First-principles data

When Sr2NiZn3 (Pmm2) is calculated with DFT (r2SCAN), the reflectance (λ = 450 nm) is 58 %, the reflectance (λ = 550 nm) is 66 %, the reflectance (λ = 633 nm) is 65 % and the reflectance (λ = 650 nm) is 65 %.